Calculated properties

DFT-PBEsol run on tetragonal Ca₄PSbO [I4mm, No. 107] finished: lattice parameter a = 4.521 Å, c lattice constant = 15.88 Å, ρ = 3.367 g/cm^3, average distance from each atom to its closest neighbor = 2.564 Å, mean interatomic distance between phosphorus and its 9 nearest neighbouring atoms = 3.099 Å
PET-MAD-S 1.6 (machine-learned potential) run on tetragonal KCsH₂F₄ [I422, No. 97] finished: atomic volume = 16 Å^3/atom
MACE-MPA-0+D3(BJ) (machine-learned potential) run on orthorhombic PAsO₄ [Pnma, No. 62], 2D sheet, 1L nanosheet (remark: doubtful: it relaxed to a cell whose proportions differ from the given one's by over 8%) finished: cleavage energy = 0.7 J m-2
DFT-PBE run on TaMoSe4 [P-6m2], neutral H interstitial, 24-atom cell finished: density of states within about 0.4 eV of the Fermi energy = 0.264 states/eV per atom
optB86b-vdW run on orthorhombic Au₃K₂(1 0 0) surface [Immm, No. 71], 4.8-Å-thick slab finished: work function Φ = 3.6 eV
PBE0@PBE run on rhombohedral strontium nitride fluoride(11-20) surface [R-3m, No. 166], 7.6-Å-thick slab finished: calculated energy gap = 2.1 eV
MACE-MPA-0+D3(BJ) (machine-learned potential) run on rhombohedral HgBaO₂(11-20) surface [R-3m, No. 166], 4.2-Å-thick slab finished: γ_surf = 0.5 J m-2
DFT-PBEsol run on tetragonal Si₂GeSn [P-4m2, No. 115], Bi atom occupying a Sn lattice site, doped at 1 in 8, biaxially strained by +2% in the (001) plane finished: lattice parameter a = 4.156 Å, c lattice constant = 5.721 Å, average of the 4 shortest interatomic distances from the doping site = 2.687 Å, change in cell volume per atom = 0.374 %
LDA (VWN) run on nickel(1 1 1) surface, 10.2-Å-thick slab (remark: doubtful: it includes the strain energy of another functional's geometry) finished: γ_surf = 2.5 J m-2 [experiment: Ni (Fm-3m): mean surface energy = 2.28 J/m² (solid-vapor surface)]
DFT-PBEsol run on ferroelectric orthorhombic hafnium oxide finished: lattice parameter a = 5.228 Å, unit-cell edge length b = 5.017 Å, c lattice constant = 5.042 Å
DFT-PBE run on rhombohedral MgCaS₂(10-10) surface [R-3m, No. 166], 4.5-Å-thick slab finished: E_vac − E_VBM = 5.1 eV
HSE06@PBE run on monoclinic MoWO₆ [P2₁/m, No. 11], N atom occupying an O lattice site (site 2 of 6), doped with 4.17% nitrogen finished: calculated widest DOS gap near the Fermi level EF = 2.180 eV, calculated HOMO-LUMO gap = 2.180 eV, total magnetic moment per cell = 1 μ_B, max. atomic spin moment ms = 0.233 μ_B
MACE-MPA-0 (machine-learned potential) run on monoclinic Al₄Ga₄P₅As₃ [Cm, No. 8], neutral antisite As on the P sublattice (site 1 of 5), 32-atom cell, μi = μi(pure element) finished: formation enthalpy = 0.2 eV
DFT-PBEsol run on YSc [P-6m2], (11-20) surface, 5.2 Å film finished: average distance from each atom to its closest neighbor = 3.176 Å, vertical distance between the film's topmost and bottommost nuclei = 3.443 Å, separation of the closest pair of atoms = 3.083 Å
PBE+D3(BJ) run on Bi2InSbTe3Se3 [Cm], sheet, 2 layers finished: cleavage energy = 0.4 J m-2
DFT-PBEsol run on monoclinic platinum diarsenide(0 0 1) surface [C2/m, No. 12], 5.5-Å-thick slab finished: average distance from each atom to its closest neighbor = 2.476 Å, vertical distance between the film's topmost and bottommost nuclei = 3.361 Å, separation of the closest pair of atoms = 2.471 Å